crystal, symmetry, method, CIELAB lightness L*, a* coordinate in CIELAB color space, CIE b*, CIELAB chroma
H6NaNiY, "F-43m, no. 216", DFT (r2SCAN), 53, 2, -13, 13